Compound, Symmetry, System, Functional, Number of Al lattice sites left unoccupied, Number of As lattice sites left unoccupied, "Number of displaced atoms remaining (interstitial, off-site or antisite)", Number of same-species replacements, Final PKA displacement [angstrom]
cubic AlAs, "F-43m, No. 216", "Al knock-on, 17.2 eV PKA bonded to 4 As, 144-atom supercell, 0 K, recoil along [1 1 0.17], 28° from the direction to a bonded neighbor, impact parameter 0.5 Å relative to the Al atom 4.0 Å ahead, single trajectory", r²SCAN molecular dynamics, 1, 0.00, 1, 0.00, 4.8